diffusion Monte Carlo on cohesion (with LDA's fixed nodes) gives berlinite (AlPO4) an E_coh (DMC) of 5.90 eV atom⁻¹. diffusion Monte Carlo on cohesion (with LDA's fixed nodes) predicts that BaMg2Si2O7 (C2/c) has an E_coh (DMC) of 5.991 eV atom⁻¹. diffusion Monte Carlo on cohesion (with LDA's fixed nodes) gives BaSeF (Cmce) an E_coh (DMC) of 4.70 eV atom⁻¹. diffusion Monte Carlo on cohesion (with LDA's fixed nodes) gives matlockite-type SrClF (P4/nmm) an E_coh (DMC) of 4.95 eV atom⁻¹. diffusion Monte Carlo on cohesion (with LDA's fixed nodes) gives AlSI (P21/c) an E_coh (DMC) of 3.67 eV atom⁻¹. diffusion Monte Carlo on cohesion (with LDA's fixed nodes) predicts that ZrSe2Cl2 (C2/m) has an E_coh (DMC) of 4.242 eV atom⁻¹. diffusion Monte Carlo on cohesion (with LDA's fixed nodes) predicts that AsS2 (P21) has an E_coh (DMC) of 2.97 eV atom⁻¹. diffusion Monte Carlo on cohesion (with LDA's fixed nodes) predicts that alpha-B (R-3m) has an E_coh (DMC) of 6.011 eV atom⁻¹. Experiment gives B (phase not stated) a cohesive energy of 562.7 kJ/mol (enthalpy of atomisation). diffusion Monte Carlo on cohesion (with LDA's fixed nodes) predicts that Si(CN2)2 (Pn-3m) has an E_coh (DMC) of 5.75 eV atom⁻¹. diffusion Monte Carlo on cohesion (with LDA's fixed nodes) gives BaSr2P2O8 (R-3m) an E_coh (DMC) of 5.82 eV atom⁻¹. diffusion Monte Carlo on cohesion (with LDA's fixed nodes) gives Na6TeO6 (P21/c) an E_coh (DMC) of 3.51 eV atom⁻¹. diffusion Monte Carlo on cohesion (with LDA's fixed nodes) predicts that SrSi6N8 (Imm2) has an E_coh (DMC) of 5.88 eV atom⁻¹. diffusion Monte Carlo on cohesion (with LDA's fixed nodes) predicts that BaSF (Cmce) has an E_coh (DMC) of 4.81 eV atom⁻¹. diffusion Monte Carlo on cohesion (with LDA's fixed nodes) gives Li6O(PO4)Br (F-43m) an E_coh (DMC) of 4.54 eV atom⁻¹. diffusion Monte Carlo on cohesion (with LDA's fixed nodes) predicts that SrBe2N2 (I4/mcm) has an E_coh (DMC) of 4.82 eV atom⁻¹. diffusion Monte Carlo on cohesion (with LDA's fixed nodes) predicts that CaCN2 (R-3m) has an E_coh (DMC) of 5.77 eV atom⁻¹. diffusion Monte Carlo on cohesion (with LDA's fixed nodes) gives Sc2Ba9Si6O24 (R-3) an E_coh (DMC) of 6.227 eV atom⁻¹. diffusion Monte Carlo on cohesion (with LDA's fixed nodes) gives Ba2Se3 (C2/m) an E_coh (DMC) of 4.16 eV atom⁻¹. diffusion Monte Carlo on cohesion (with LDA's fixed nodes) predicts that α-Ga2O3 has an E_coh (DMC) of 5.21 eV atom⁻¹. When Ga2O3 (C2/m) is measured, the cohesive energy is 4.94 eV per atom (heats of formation). diffusion Monte Carlo on cohesion (with LDA's fixed nodes) predicts that BeLiN (P21/c) has an E_coh (DMC) of 4.28 eV atom⁻¹. diffusion Monte Carlo on cohesion (with LDA's fixed nodes) predicts that orpiment (As2S3) (P21/c) has an E_coh (DMC) of 3.11 eV atom⁻¹. Experimentally, As2S3 (phase not stated) has a cohesive energy of 3.32 eV per atom (heats of formation). diffusion Monte Carlo on cohesion (with LDA's fixed nodes) predicts that Cs2PBr5 (I4mm) has an E_coh (DMC) of 2.68 eV atom⁻¹. diffusion Monte Carlo on cohesion (with LDA's fixed nodes) gives CaMg2P2 (P-3m1) an E_coh (DMC) of 3.45 eV atom⁻¹. diffusion Monte Carlo on cohesion (with LDA's fixed nodes) predicts that SrCa4P3O12F (P21/m) has an E_coh (DMC) of 5.83 eV atom⁻¹. diffusion Monte Carlo on cohesion (with LDA's fixed nodes) gives Mg2TeSe (R3m) an E_coh (DMC) of 3.30 eV atom⁻¹. diffusion Monte Carlo on cohesion (with LDA's fixed nodes) predicts that Mg3Ba2H10 (C2/m) has an E_coh (DMC) of 2.61 eV atom⁻¹. diffusion Monte Carlo on cohesion (with LDA's fixed nodes) predicts that sellaite (MgF2) has an E_coh (DMC) of 4.95 eV atom⁻¹. Experiment gives it a cohesive energy of 4.91 eV per atom (heats of formation). diffusion Monte Carlo on cohesion (with LDA's fixed nodes) predicts that Te (I422) has an E_coh (DMC) of 2.22 eV atom⁻¹. In experiments on Te (P3121), the cohesive energy is 196.6 kJ/mol (sublimation enthalpy at 298 K). diffusion Monte Carlo on cohesion (with LDA's fixed nodes) gives Sb4SiSe8 (F-43m) an E_coh (DMC) of 2.99 eV atom⁻¹. diffusion Monte Carlo on cohesion (with LDA's fixed nodes) gives CaSrCl2F2 (P4/nmm) an E_coh (DMC) of 4.86 eV atom⁻¹. diffusion Monte Carlo on cohesion (with LDA's fixed nodes) gives InF3 (R-3c) an E_coh (DMC) of 4.10 eV atom⁻¹. Experimentally, it has a cohesive energy of 4.31 eV per atom (heats of formation). diffusion Monte Carlo on cohesion (with LDA's fixed nodes) predicts that SiC4H8Br4 (P-421c) has an E_coh (DMC) of 3.67 eV atom⁻¹.